Simulation summary

Compound  Theory  Remark  Result
Ar (110) [Fm-3m]/YFeO3 (100) [Pnma] interface  r2SCAN+rVV10 with HSE06 band edges  -  valence band offset ΔE_v (positive if lower in YFeO3) -4.49 eV; conduction band offset ΔE_c (positive if lower in YFeO3) 2.30 eV
RuSb2 (010) [Pnnm]/InAs (110) [F-43m] interface  r2SCAN+rVV10 with HSE06 band edges  -  valence band offset ΔE_v (positive if lower in InAs) -0.18 eV; conduction band offset ΔE_c (positive if lower in InAs) 0.05 eV
K2Se3 (100) [Cmc21]/GeAsSe (001) [Pnna] interface  r2SCAN+rVV10 with HSE06 band edges  -  valence band offset ΔE_v (positive if lower in GeAsSe) 0.40 eV; conduction band offset ΔE_c (positive if lower in GeAsSe) -0.39 eV
RuSb2 (110) [Pnnm]/Dy2O3 (110) [Ia-3] interface  r2SCAN+rVV10 with HSE06 band edges  4f levels left out  valence band offset ΔE_v (positive if lower in Dy2O3) 2.58 eV; conduction band offset ΔE_c (positive if lower in Dy2O3) -2.39 eV
Fm-3m HfO2(111) on I-42d AgGaTe2(101)  r2SCAN+rVV10 with HSE06 band edges  -  valence band offset ΔE_v (positive if lower in AgGaTe2) -3.15 eV; conduction band offset ΔE_c (positive if lower in AgGaTe2) 1.23 eV
In6WO12 (11-20) [R-3]/NaRhO2 (0001) [R-3m] interface  r2SCAN+rVV10 with HSE06 band edges  -  valence band offset ΔE_v (positive if lower in NaRhO2) -2.17 eV; conduction band offset ΔE_c (positive if lower in NaRhO2) -1.70 eV
P213 RuGe(110) on P212121 Ag2GeO3(001)  r2SCAN+rVV10 with HSE06 band edges  -  valence band offset ΔE_v (positive if lower in Ag2GeO3) 0.70 eV; conduction band offset ΔE_c (positive if lower in Ag2GeO3) 0.01 eV
NdScO3 (101) [Pnma]/BaZrN2 (001) [P4/nmm] interface  r2SCAN+rVV10 with HSE06 band edges  4f levels left out  valence band offset ΔE_v (positive if lower in BaZrN2) -2.03 eV; conduction band offset ΔE_c (positive if lower in BaZrN2) 2.11 eV
SrAl4O7 (100) [C2/c]/MgGeP2 (001) [I-42d] interface  r2SCAN+rVV10 with HSE06 band edges  -  valence band offset ΔE_v (positive if lower in MgGeP2) -1.74 eV; conduction band offset ΔE_c (positive if lower in MgGeP2) 1.77 eV
Y2O3 (110) [Ia-3]/PbS (110) [Fm-3m] interface  r2SCAN+rVV10 with HSE06 band edges  -  valence band offset ΔE_v (positive if lower in PbS) -2.32 eV
Sr2ZnN2 (001) [I4/mmm]/MgSe (100) [Fm-3m] interface  r2SCAN+rVV10 with HSE06 band edges  -  valence band offset ΔE_v (positive if lower in MgSe) -0.67 eV; conduction band offset ΔE_c (positive if lower in MgSe) -1.58 eV
BeTe (110) [F-43m]/InGaP2 (112) [P-4m2] [zincblende (110)] interface  r2SCAN+rVV10 with dielectric-dependent hybrid r2SCAN band edges  not checked against measurements  valence band offset ΔE_v (positive if lower in InGaP2) 0.06 eV; conduction band offset ΔE_c (positive if lower in InGaP2) 0.89 eV
CuBr (110) [F-43m]/SiGe (110) [F-43m] interface  r2SCAN+rVV10 with dielectric-dependent hybrid r2SCAN band edges  not checked against measurements  valence band offset ΔE_v (positive if lower in SiGe) -1.05 eV; conduction band offset ΔE_c (positive if lower in SiGe) 0.61 eV
Mg2Sn (111) [Fm-3m]/OsAl2 (101) [I4/mmm] interface  r2SCAN+rVV10 with HSE06 band edges  -  valence band offset ΔE_v (positive if lower in OsAl2) 0.06 eV; conduction band offset ΔE_c (positive if lower in OsAl2) -0.94 eV
CdSnP2 (101) [I-42d]/ZnSnAs2 (101) [I-42d] interface, fit 3  r2SCAN+rVV10 with HSE06 band edges  not checked against measurements  valence band offset ΔE_v (positive if lower in ZnSnAs2) -0.45 eV; conduction band offset ΔE_c (positive if lower in ZnSnAs2) 0.10 eV
ZnTe (110) [F-43m]/Ta3N5 (001) [Cmcm] interface  r2SCAN+rVV10 with HSE06 band edges  -  valence band offset ΔE_v (positive if lower in Ta3N5) 0.25 eV; conduction band offset ΔE_c (positive if lower in Ta3N5) 0.05 eV
Ga2O3 (10-11) [R-3c]/SrCaGe (100) [Pnma] interface  r2SCAN+rVV10 with HSE06 band edges  -  valence band offset ΔE_v (positive if lower in SrCaGe) -3.87 eV; conduction band offset ΔE_c (positive if lower in SrCaGe) -0.09 eV
MgSe (100) [Fm-3m]/SiO2 (101) [P43212] interface  r2SCAN+rVV10 with HSE06 band edges  -  valence band offset ΔE_v (positive if lower in SiO2) 2.92 eV; conduction band offset ΔE_c (positive if lower in SiO2) -2.13 eV
InSb (110) [F-43m]/AgInTe2 (110) [I-42d] interface  r2SCAN+rVV10 with HSE06 band edges  not checked against measurements  valence band offset ΔE_v (positive if lower in AgInTe2) 0.44 eV; conduction band offset ΔE_c (positive if lower in AgInTe2) -0.26 eV
CdSe (110) [F-43m]/CuAlTe2 (110) [I-42d] interface, fit 4  r2SCAN+rVV10  this method missed its lab check  valence band offset ΔE_v (positive if lower in CuAlTe2) -0.96 eV; conduction band offset ΔE_c (positive if lower in CuAlTe2) -1.61 eV
F-43m BeTe(110) on P-4m2 Si3Ge(112) [diamond structure (110)], fit 3  r2SCAN+rVV10  this method missed its lab check  valence band offset ΔE_v (positive if lower in Si3Ge) -0.47 eV; conduction band offset ΔE_c (positive if lower in Si3Ge) 1.11 eV
InSb (110) [F-43m]/TiCoSb (110) [F-43m] interface  r2SCAN+rVV10 with HSE06 band edges  -  valence band offset ΔE_v (positive if lower in TiCoSb) 0.18 eV; conduction band offset ΔE_c (positive if lower in TiCoSb) -1.13 eV
CdS (110) [F-43m]/InGaAs2 (100) [P-4m2] [zincblende (110)] interface  HSE06  not checked against measurements  valence band offset ΔE_v (positive if lower in InGaAs2) -1.42 eV; conduction band offset ΔE_c (positive if lower in InGaAs2) 0.10 eV
Pm-3m BaZrO3(100) on Fm-3m PbSe(100)  r2SCAN+rVV10 with HSE06 band edges  -  valence band offset ΔE_v (positive if lower in PbSe) -2.57 eV